| formula | symmetry | functional | mean imaginary part of the interband dielectric function from 800 to 2500 nm |
|---|---|---|---|
| MgRuGe₂ | Cmcm, no. 63 | r²SCAN | 28 |